DFT results

r2SCAN+U predicts that V<sub>3</sub>O<sub>4</sub>F<sub>2</sub> in Pmn2<sub>1</sub>, No. 31 has a total magnetic moment per atom of 0.56 μ_B/atom.

r2SCAN+rVV10 predicts that the lithium lanthanum selenide LiLa<sub>3</sub>Se<sub>4</sub> in Cmmm, No. 65 has a total magnetic moment per atom of 0.00 μ_B/atom.

r2SCAN predicts that the zirconium copper antimonide Zr<sub>5</sub>CuSb<sub>3</sub> in P6<sub>3</sub>/mcm, No. 193 has a total magnetic moment per atom of 0.00 μ_B/atom.

rev-vdW-DF2 gives SrBiO<sub>2</sub>Cl in Cmcm, No. 63 a total magnetic moment per atom of 0.00 μ_B/atom.

optB86b-vdW gives BaIrIn2 in Cmcm a total magnetic moment per atom of 0.00 μ_B/atom.

HSE06 predicts that HgGa<sub>4</sub>As<sub>4</sub>S in Cm, No. 8 has a total magnetic moment per atom of 0.00 μ_B/atom.

r2SCAN predicts that the lithium osmium oxide Li<sub>4</sub>OsO<sub>5</sub> in I4/m, No. 87 has a total magnetic moment per atom of 0.00 μ_B/atom.

r2SCAN predicts that Ru<sub>2</sub>CuAl<sub>3</sub> intermetallic in Cmmm, No. 65 has a total magnetic moment per atom of 0.00 μ_B/atom.

r2SCAN+rVV10 gives TaSb2 in C2/m a total magnetic moment per atom of 0.00 μ_B/atom.

r2SCAN gives Bi<sub>4</sub>Ge<sub>3</sub>O<sub>12</sub> in I-43d, No. 220 a total magnetic moment per atom of 0.00 μ_B/atom.

r2SCAN+U predicts that SrV2(P2O7)2 in P-1 (remark: the magnetic order is undecided) has a total magnetic moment per atom of 0.19 μ_B/atom.

HSE06 predicts that BaZn<sub>2</sub>(PO<sub>4</sub>)<sub>2</sub> in P2<sub>1</sub>/c, No. 14 has a total magnetic moment per atom of 0.00 μ_B/atom.

r2SCAN predicts that the lithium strontium zinc silicide Li<sub>2</sub>SrZn<sub>2</sub>Si<sub>2</sub> in C2/m, No. 12 has a total magnetic moment per atom of 0.00 μ_B/atom.

r2SCAN gives Ag<sub>2</sub>In<sub>2</sub>TeS<sub>3</sub> in C2, No. 5 a total magnetic moment per atom of 0.00 μ_B/atom.

r2SCAN gives ZrTi2Sb in P42/mmc a total magnetic moment per atom of 0.00 μ_B/atom.

HSE06 gives NaSn<sub>3</sub>SbTe<sub>5</sub> in R3m, No. 160 a total magnetic moment per atom of 0.00 μ_B/atom.

HSE06 predicts that the zinc indium gallium oxide ZnInGaO<sub>4</sub> in R3m, No. 160 has a total magnetic moment per atom of 0.00 μ_B/atom.

r2SCAN+rVV10 predicts that B<sub>2</sub>S<sub>2</sub>O<sub>9</sub> in C2, No. 5 has a total magnetic moment per atom of 0.00 μ_B/atom.

r2SCAN+rVV10 gives Cd<sub>2</sub>TeS in R3m, No. 160 a total magnetic moment per atom of 0.00 μ_B/atom.

r2SCAN gives the aluminum hafnium nitride AlHf<sub>4</sub>N<sub>3</sub> in P6<sub>3</sub>/mmc, No. 194 a total magnetic moment per atom of 0.00 μ_B/atom.

r2SCAN gives KU<sub>2</sub>P<sub>3</sub>O<sub>14</sub> in Pbcn, No. 60 a total magnetic moment per atom of 0.00 μ_B/atom.

r2SCAN+rVV10 gives CuInGeS4 in I-4 a total magnetic moment per atom of 0.00 μ_B/atom.

r2SCAN+rVV10 predicts that HfAsH in P-6m2, No. 187 has a total magnetic moment per atom of 0.00 μ_B/atom.

r2SCAN gives the manganese chromium oxide Mn<sub>2</sub>CrO<sub>4</sub> in C2/c, No. 15 a total magnetic moment per atom of 0.00 μ_B/atom. When Mn2CrO4 (spinel) is measured, the saturation moment per atom is 0.154 μB.